Compound  Space group  Functional  Lowest optical phonon frequency at Γ (imaginary shown as negative) [1/cm]
Au3In2GaO6  C2/m  SevenNet-l3i5 (machine-learned potential)  51.55